| compound | space group | case | functional | lowest stable charge state [e] |
|---|---|---|---|---|
| CdMg₃Te₄ | P4̄3m | O(Te), ordered phase of the alloy | DD-RSH-CAM | -2 |